compound; symmetry; system; theory; remark; result
CuAu-I ordered In0.5Ga0.5As; No. 115; ruthenium on the gallium site (Ru_Ga), net magnetization 0 μB (q = +1), 1 μB (q = 0); r2SCAN; "one charge would lose its carrier to a band; this method missed its lab check"; "transition level above valence band (+1/0) 0.37 eV; transition level below conduction band (+1/0) -0.07 eV"
amorphous SiO2 with 4.1 OH per nm²; -; "O atom (in a molecule with no bond to the surface; bonded to H and C; accepting 2 H bonds from O, donating an H bond to O) of intact adsorbed tBuOH, coverage 0.69 per nm²"; r2SCAN ΔSCF on r2SCAN+rVV10 geometries; "not checked against measurements; one small patch, and a learned potential made the glass; the surface is metastable, as it has a lower form"; "core-level O 1s binding-energy shift (relative to O bonded to H and C in gaseous tBuOH) 0.44 eV; initial-state part of the O 1s shift (relative to O bonded to H and C in gaseous tBuOH) 1.69 eV; final-state (screening) part of the O 1s shift (relative to O bonded to H and C in gaseous tBuOH) -1.25 eV"
[Ce(H2O)8]³⁺(aq) + H2PO2⁻(aq) ⇌ [Ce(H2PO2)(H2O)7]²⁺(aq) + H2O; -; ligand, in any protonation state: hypophosphite; r2SCAN-D4/SMD//B3LYP-D4 with no outer waters; "the same calculation in ωB97M-V/SMD missed its lab check; the method's mean absolute error on like measurements is 10.1 log units; Ce's f orbital was held fixed, which can move it by several kJ/mol"; log10 of the binding constant at 25 °C 7.6
zirconium carbide (ZrC); No. 225; bismuth on the carbon site (Bi_C); r2SCAN; -; "Bader charge of Bi -0.89 e; magnetic moment of Bi 0 μB; relaxation volume 24.1 Å³; shortest Bi-Zr distance 2.63 Å; shortest Bi-C distance 3.37 Å"
rutile tin dioxide; No. 136; osmium on the tin site (Os_Sn), charge +3, spin 1/2, about D2h symmetry, nucleus: O with 3 Sn at 2.05 to 2.08 Å, 3.61 Å from the atom with the most spin, mean of 4 alike; r2SCAN on HSE06 geometries; in a test radical the isotropic part was over 25% off the all-electron value; "isotropic ¹⁷O hyperfine coupling a -1.16 MHz; axial ¹⁷O hyperfine coupling b (A∥ = a + 2b) -0.91 MHz"
zinc-blende InP; F-43m; Mg on In's site next to P on In's site, charge 0, C1 symmetry, local vibrational mode: the highest of 12 found about its light atoms; PBEsol at r2SCAN's lattice; further local modes may be missing; harmonic wavenumber (64-site cell, one k-point) 367 cm-1
(100) surface of Si0.5Ge0.5 in the 2×1 reconstruction with one H at each end of every dimer; -; etch step Cl2(g) → Cl (on the site's neighbour Ge) + Cl (on the site's own Si), with the surface's Si-Ge parted (the first reaction of Cl2 near the Si-Si back bond of (*Ge)(*GeH)(*Si)SiH), at a site with one Si that starts bonded to H at 1.49, Si at 2.36, Ge at 2.40 and Ge at 2.45 Å, 1.22 nm² cell; HSE06-D3(BJ)//r2SCAN+rVV10; "not checked against measurements; one random arrangement of the alloy"; "adsorption energy before reaction (negative if bound) -0.26 eV; reaction energy (from the separated reactants to the product) -3.25 eV"
O2 on unpassivated, bare Ru(10-10); -; not dissociated, surface concentration 1.09E14 cm-2; RPBE; at best metastable, as a reacted form is lower in r2SCAN+rVV10; shortest bond from adsorbate O to surface Ru 2.17 Å